Within HLE17, AgBaSbSr (F-43m) (lattice fixed to that of BaSrAgBi) is found to have a photon energy at which the absorption coefficient reaches 10 μm⁻¹ of 0.892 eV, a R(589 nm) of 29.91 %, a refractive index n (λ = 589 nm) of 2.969, an extinction coefficient κ (λ = 589 nm) of 1.091, a refractive index n (λ = 193 nm) of 1.019 and an extinction coefficient κ (λ = 193 nm) of 1.340.
Within CAM-B3LYP, magnesium orthogermanate (C2/m) (lattice fixed to that of Mg2SnO4) (remark: doubtful: a control may not isolate what it is meant to, or may not be quite as described) is found to have a photon energy at which the absorption coefficient reaches 10 μm⁻¹ of 8.156 eV, a R(589 nm) of 5.228 %, a refractive index n (λ = 589 nm) of 1.593, a refractive index n (λ = 193 nm) of 1.716 and an extinction coefficient κ (λ = 193 nm) of 0.000. In experiments on unstrained Mg2GeO4 (spinel, Fd-3m), the refractive index is 1.768 (at 589 nm).